{"formula": "FeCoNi", "sg": "P3m1, no. 156", "case": "(11-20) surface plane, 6.2 Å thick film", "xc": "GGA-PBEsol", "surface energy γ [J/m²]": 2.71}
{"formula": "Sr4As2O", "sg": "I4/mmm, no. 139", "case": "(100) surface plane, 9.6 Å thick film", "xc": "SevenNet-0 (machine-learned potential)", "surface energy γ [J/m²]": 0.47}
{"formula": "anatase-type ZrO2", "case": "(110) surface plane, 5.7 Å thick film", "xc": "GGA-PBEsol", "surface energy γ [J/m²]": 1.45, "observed": "ZrO2 (monoclinic, P21/c): mean surface energy = 1.9 J/m² (surface enthalpy, derived from experimental data)"}
{"formula": "Au3Bi", "sg": "Pmmn, no. 59", "case": "(100) surface plane, 11.6 Å thick film", "xc": "GGA-PBE", "surface energy γ [J/m²]": 0.63}
{"formula": "CdSiN2", "sg": "R3m, no. 160", "case": "(11-20) surface plane, 9.5 Å thick film", "xc": "MACE-MPA-0+D3(BJ) (machine-learned potential)", "surface energy γ [J/m²]": 0.72}
{"formula": "RuIrSi2", "sg": "P4/mmm, no. 123", "case": "(110) surface plane, 14.8 Å thick film", "xc": "r2SCAN meta-GGA", "surface energy γ [J/m²]": 0.57}
{"formula": "C49 TiSi2", "case": "(001) surface plane, 8.9 Å thick film", "xc": "GGA-PBEsol", "surface energy γ [J/m²]": 1.85}
{"formula": "L10 CoNi", "sg": "P4/mmm, no. 123", "case": "(110) surface plane, 5.1 Å thick film", "xc": "MEAM (force field)", "surface energy γ [J/m²]": 1.98}